Calculated properties

[DFT (PBE)] ordered Sc0.5Al0.5N [No. 156]: calculated band gap = 3.08 eV
[GW (G₀W₀@PBE)] Si3C5 [P-43m], -0.75% biaxial strain in the (001) plane: calculated band gap = 2.09 eV
[r²SCAN+SOC] Ge1 Hf1 Si1 [No. 43]: calculated band gap = 0.00 eV
[GFN1-xTB (tight binding)] wurtzite Si0.5Ge0.5, +2.4% uniaxial strain along [11-20]: calculated band gap = 0.16 eV; vs expt.: Si0.5Ge0.5 (alloy, amorphous): optical gap = 1.45 eV (film, hydrogenated a-Si,Ge:H, about 50 at.% Ge, glow discharge, Tauc plot)
[WC+SOC] cubic cadmium(II) telluride, -0.75% biaxial strain in the (001) plane: calculated band gap = 0.24 eV; vs expt.: unstrained CdTe (zinc blende, F-43m): band gap = 1.5 eV
[MS2] α-mercury(I) molybdate [No. 15]: calculated band gap = 1.65 eV
[DFT (PBE)] ordered HfSnTe0.5S1.5Se2, atomically thin sheet, +1% biaxial strain in its plane: calculated band gap = 0.25 eV
[DFT (PBEsol)] Ag1 Li1 [No. 221], on the lattice of ScAg: calculated band gap = 0.00 eV